First-principles data

- Ti5Ta3Al2B4C4 in P63/mmc: DFT (r2SCAN) volume 11.3 Å³ per atom
- CoIr2 in P-3m1: DFT (r2SCAN) volume 13.3 Å³ per atom
- BaB38N38 in P-1, #2: r²SCAN+rVV10 volume 11.6 Å³ per atom
- Y3Pd3Ga8 in Immm: DFT (r2SCAN) volume 18.0 Å³ per atom